First-principles data

DD-PBE0 on HSE06 geometries run on cubic Y2O3, fluorine–fluorine defect pair (F_O–F_O), charge -1, spin 1/2, about C1 symmetry, nucleus: O with 4 Y at 2.22 to 2.29 Å, 4.06 Å from the atom with the most spin finished: ¹⁷O isotropic hyperfine coupling constant = -13.3 MHz, electron–nuclear dipolar coupling constant T for ¹⁷O (A∥ = A_iso + 2T) = -3.26 MHz, ¹⁷O NQCC = -0.84 MHz, Voronoi atomic spin population ρ = 0.061 electrons
LAK on r²SCAN geometries run on amorphous Ga-Zn oxide (Ga:Zn = 5:1), O atom (bonded to 3 Ga; 2.87 Å from the defect) at two interstitial H from a split H2 (charge 0; as one H on metal and a hydroxyl; the metals nearest to either H are Ga at 1.6 Å, Ga at 2.4 Å, Ga at 2.5 Å, Zn at 2.8 Å and Ga at 3.0 Å) (remark: such values missed their lab check; a learned potential made the glass) finished: C_Q (e²qQ/h) of ¹⁷O = 4.77 MHz
PBEsol ΔSCF on r²SCAN+rVV10 geometries run on bare, unpassivated (10-10) GaN, surface Ga atom (bonded to 4 N, and to Al of the adsorbate; 1.1 Å below the adsorbate-free surface's top heavy atom) beside reacted AlMe2(OiPr) (split into C4H10AlO (on Ga and N) and CH3 (on Ga)), adsorbate coverage of 1.01 per nm² (remark: its lab check passed, but had no case like this; its calibration, in a metal, may not carry over; other products may be lower) finished: Ga 2p3/2 binding energy (referenced to the vacuum level of the adsorbate-free surface, calibrated to one measured line) = 1121.66 eV
PBEsol on r²SCAN geometries run on Nb4N3 (I4/mmm), Ca migration by the vacancy mechanism, on Nb's site, paired with a vacancy of Nb (remark: not checked against measurements; activation energies built on it missed their lab check) finished: activation energy for migration within the (001) plane = 3.45 eV, upper limit on the migration energy for diffusion in all three dimensions = 4.78 eV, energy of the highest solute–vacancy exchange transition state above the lowest-energy solute–vacancy pair = 3.35 eV
r²SCAN+rVV10//rev-vdW-DF2 run on MoOCl4* → MoOCl3* + Cl* on H-precovered, Si-terminated tetragonal MoSi2(112) (7.3 H/nm²), surface cell area 1.24 nm² (remark: the same calculation in rev-vdW-DF2 missed its lab check on clean surfaces' barriers; the saddle has no imaginary mode on a rigid slab; the surface itself rearranges; the layer rearranges into a higher form than its reference, and a lower one may exist; any barrier to entering the layer is left out) finished: ETS relative to the gas-phase reactant = -2.43 eV
LC-ωPBE-D3(BJ)/SMD//B3LYP-D4 run on Si–N bond cleavage by OH⁻ at SiF2-NH in the SiF2NH(SiH2NH) ring (silicon nitride cluster model) in aqueous solution, with 3 extra explicit water molecules and 1 M etchant, via an associative route (remark: this method missed its lab check; ωB97M-V's Si-N barriers are far below those from measured etch rates) finished: ΔG‡(25 °C, largest rise from reactants or any earlier minimum) = 42.8 kJ mol⁻¹, base-10 logarithm of the per-bond Eyring rate in s⁻¹ at 25 °C and an etchant concentration of 1 mol L⁻¹ = 5.3
ωB97X-D3(BJ) run on gaseous Ta((CH3)3CNH)(N(CH3)2)3Cl finished: dipole moment = 4.12 D
r²SCAN ΔSCF run on amorphous In-Ga-Zn oxide (In:Ga:Zn = 3:2:1), Zn atom (neighbours O at 1.98, 1.98 and 1.99 Å; H at 1.67 Å; nearest metal Zn at 3.15 Å; 1.67 Å from the defect) at an O vacancy with one H 2.4 Å away (charge -1; as H on metal; the missing O was bonded to 1 In, 1 Ga and 2 Zn; the metals nearest to the vacant site are In at 1.7 Å, In at 1.9 Å, Ga at 2.5 Å, In at 2.5 Å and In at 3.4 Å) (remark: not checked against measurements; a learned potential made the glass; it may ionize in a larger cell; metals trap two of the electrons, and in HSE06 such forms are almost never as stable as charge +1; without the cell's charged background, about 0.2 eV higher per unit of positive charge) finished: ΔBE(Zn 2p) relative to the Zn mean in the defect-free film = 0.01 eV
r²SCAN on HSE06 geometries run on corundum (Al2O3), carbon–zirconium defect pair (C_O–Zr_Al), charge 0, spin 1/2, about C1 symmetry, nucleus: Zr with 5 O at 2.00 to 2.18 Å and 1 C at 2.04 Å, part of the defect, 2.04 Å from the atom with the most spin finished: ⁹¹Zr quadrupole coupling constant CQ = 19.4 MHz, Voronoi atomic spin population ρ = 0.080 electrons
r2SCAN run on amorphous InGaZnO_x (In/Ga/Zn molar ratio 5/1/3), O atom (of a hydroxyl; neighbours In at 2.25 Å (which has 3 O), In at 2.27 Å (6 O), In at 2.34 Å (6 O); H at 0.986 Å; 0.99 Å from the defect) at interstitial H (charge -1; as a hydroxyl; nearest metals In at 2.3 Å, Zn at 2.5 Å, In at 2.5 Å, In at 2.7 Å and Zn at 3.0 Å) (remark: not checked against measurements; a learned potential made the glass; metals trap two of the electrons, and in HSE06 such forms are almost never as stable as charge +1; includes a lasting rearrangement of the glass; without the cell's charged background, about 0.2 eV higher per unit of positive charge; with the core hole its sign may differ) finished: initial-state O 1s core-level shift (CLS) from the mean O binding energy in the defect-free film = 0.69 eV, O 1s binding energy shift in the initial-state approximation, relative to the same atom without the defect = 0.39 eV
RPBE ΔSCF on r²SCAN+rVV10 geometries run on clean cubic TaN(100) in a distorted geometry, Si atom (bonded to 2 H and N, and to N of the surface) of intact adsorbed trisilylamine, adsorbate coverage of 0.65 per nm² (remark: not checked against measurements; the thin slab distorts; the surface is metastable, as it has a lower form; the slab is probably too thin, so it may be 0.4 eV off; at best metastable, as a reacted form is lower; a bond of the surface opens) finished: ΔBE(Si 2p3/2) vs. Si bonded to 3 H and N in SiH3(NSi2H6)(g) (adsorbate-free surface work function added) = -2.41 eV
HSE06 run on c-BN, substitutional vanadium on the boron site, charge 0, spin 1, about Td symmetry, nucleus: N with 4 B at 1.54 to 1.57 Å, 3.98 Å from the atom with the most spin, mean of 12 alike finished: principal component of A(¹⁴N) with the smallest absolute value = 0.20 MHz, intermediate-magnitude principal value of the ¹⁴N hyperfine tensor = 0.23 MHz, largest-magnitude principal value of the ¹⁴N hyperfine tensor = 0.50 MHz, core-polarization correction to the ¹⁴N Fermi-contact hyperfine coupling = 0.00 MHz
PBEsol ΔSCF on r²SCAN geometries run on alpha-quartz SiO2 (P3221), Sn on Si's site next to interstitial Na, charge +1, atom: Sn with 4 O at 1.91 to 1.94 Å, part of the defect (remark: such values missed their lab check, which had only other elements) finished: Sn 3d core-level binding energy shift relative to substitutional Sn on the Si site in charge state 0 = 0.92 eV
HSE06 on r²SCAN geometries run on a-GaZnO (Ga:Zn = 1:1), Ga atom (bonded to 4 O at 1.83 to 1.86 Å) (the higher in coupling of 2 such), quenched, defect-free, sample ID 6 (remark: such values missed their lab check; a learned potential made the glass) finished: quadrupole interaction constant C_Q of the ⁷¹Ga nucleus = -9.0 MHz
transition-state theory on HSE06-D3(BJ)//r²SCAN+rVV10 run on Si(100)-2×1 surface with one OH and one H per dimer and all OH groups aligned on one side of the row, reaction O-H* + O-GaMe2* → (O)2GaMe* + CH4 (later ligand exchange; following O-H* + GaMe3 → O-GaMe2* + CH4; the grafted Ga is bonded to one O and one OH of the surface), 1.18 nm² supercell (remark: r2SCAN+rVV10 missed its lab check on barriers) finished: barrier-crossing rate constant at 100 °C expressed as log10(k/s⁻¹) = -1.4, barrier-crossing rate constant at 200 °C expressed as log10(k/s⁻¹) = 1.6, barrier-crossing rate constant at 300 °C expressed as log10(k/s⁻¹) = 3.5, barrier-crossing rate constant at 400 °C expressed as log10(k/s⁻¹) = 4.8
PBEsol on r²SCAN geometries run on hexagonal Ti2AlC (P63/mmc), vacancy-mediated palladium diffusion, substitutional on the Al site, paired with V_Al (remark: the same calculation in r2SCAN missed its lab check; diffusion in real samples may be far faster) finished: diffusion activation energy at the equilibrium vacancy concentration, bulk Al reference = 3.75 eV
B3LYP-D4/C-PCM with 12 explicit outer waters run on [Co(C3H2O4)2(H2O)2]⁻(aq), octahedral, singlet, ligand bound by 4 carboxyl O; ligand, in any protonation state: malonate finished: average Co–O bond distance for coordinated carboxy groups = 1.885 Å, average Co–OH₂ bond length = 1.957 Å, number of H-bonds donated to outer-shell waters = 4, count of accepted hydrogen bonds from outer-sphere water = 9
HSE06 run on interstitial H in the Si3N4/Si(111) interface region, 2.4 Å deep in the Si from interface 2, bonds to 1 Si at charge +1 vs. 1 Si at charge -1 (remark: one site in one model; this method missed its lab check) finished: A_iso(29Si) of the atom with the highest spin population, q = 0 = -252.5 MHz
optB88-vdW//rev-vdW-DF2 run on elementary step *NO → *N + *O on the Al-terminated (100) surface of NiAl (remark: not checked against measurements) finished: reaction energy at infinite separation of the adsorbed species = -2.79 eV
r²SCAN+rVV10 run on wurtzite Al0.67Sc0.33N(0001) capacitor with short-circuited Mo(110) electrodes, 8 cation planes thick, ordered alloy with zigzag chains of the rarer cation, bcc Mo strained to fit the film, abrupt single-domain model, with 1/3 N removed and 1/3 O added for each outermost cation at its top interface, polarized away from the top interface (remark: not checked against measurements) finished: ΔΦBn (top interface, vs. stoichiometric interface) = 0.00 eV
RPBE//rev-vdW-DF2 run on reaction Nb(CH3)3Cl2* → Nb(CH2)(CH3)2Cl2* + H* on Si-terminated NbSi2(10-12) precovered with 6.5 CH3 per nm², surface cell area 1.53 nm² (remark: the surface itself rearranges; the barrier may be far too high, as the path may not begin at the reactant's lowest pose; the saddle has no imaginary mode on a rigid slab; the layer rearranges into a higher form than its reference, and a lower one may exist; may include a further rebuilding of the surface; the reactant is unbound in this method, so this means little) finished: activation barrier relative to the adsorbed reactant = 3.24 eV
r²SCAN ΔSCF on HSE06 geometries run on (001) silicon with ZrO2 over an interlayer of SiO2, O atom (bonded to 2 Si at 1.64 to 1.67 Å with an angle of 141°; 3.4 Å from the defect's centre; 1.0 Å into the amorphous SiO2 from the Si/SiO2 interface at the channel's upper face) at a Si dangling bond (backed by three Si) (charge 0; spin moment 1 μB; 0.6 Å into the Si from the Si/SiO2 interface at the channel's upper face) in a stack (remark: atoms' shifts narrowly missed their lab check; one small model of the interface; the mean of any spin-split line) finished: defect-induced shift in the O 1s binding energy of the same atom = -0.02 eV
transition-state theory with Eckart tunneling on ωB97M-V//ωB97X-D3(BJ) run on ligand-exchange pathway from SnCl2 + SiH2Cl2 to SnHCl + SiHCl3 in the gas phase (remark: not checked against measurements) finished: log10 k_HPL at 100 °C (k in cm³/molecule/s) = -24.1, log10 k_HPL at 200 °C (k in cm³/molecule/s) = -22.2, log10 k_HPL at 300 °C (k in cm³/molecule/s) = -20.9, log10 k_HPL at 400 °C (k in cm³/molecule/s) = -20.0
PBEsol on r²SCAN+rVV10 geometries run on t-PbZr0.5Ti0.5O3(001) (space group P4mm) between TiN(001) electrodes in short circuit, 17 cation planes thick, ending in (Zr,Ti)O2, ordered alloy, rock-salt TiN strained to fit the film, abrupt single-domain model (remark: the same calculation in r2SCAN+rVV10 missed its lab check; the electrode is strained by up to 5.5%; carriers spilled into the film in r2SCAN+rVV10, so barriers and fields reflect a pinned band edge, not the interface; includes any change in the interface's bonding) finished: change in the interfacial barrier EC − EF on ferroelectric switching (P away from minus toward the electrode) = 0.52 eV